Calculated properties

When TaAs2 (C2/m) (-1% biaxial strain in the (001) plane) is calculated with PET-OMat-S+D3(BJ) (machine-learned potential), the ΔE vs. the undeformed cell is 3.365 meV per atom and the avg. in-plane stress (+ = tension) is -3.081 GPa.